DFT-PBEsol run on orthorhombic cobalt ruthenium aluminum germanide (Co3Ru3Al5Ge) (space group Cmmm, No. 65), periodic 2/2 multilayer finished: mean nearest-neighbour (NN) distance of ruthenium for a coordination number of 8 = 2.551 Å
DFT-PBEsol run on Cr2Ru3Rh3Zn4 (space group Pmmm), 2 + 2 superlattice finished: mean nearest-neighbour (NN) distance of ruthenium for a coordination number of 8 = 2.560 Å